Compound  Space group  System  Theory  Average volume per atom [Å3/atom]
GdYP<sub>2</sub>  R-3m  (0001) plane strained biaxially by +2.4%  PET-OMat-S (machine-learned potential)  23.9
Mg2TeO5  C2/c  -  MACE-MPA-0 (machine-learned potential)  11.4
Ba<sub>2</sub>CoNi<sub>3</sub>P<sub>8</sub>  P-4m2  -  SevenNet-l3i5 (machine-learned potential)  17.7
RhPdIn<sub>2</sub>  P4/mmm  P4/mmm-ordered, unlike-pair fraction 33%  rVV10  17.8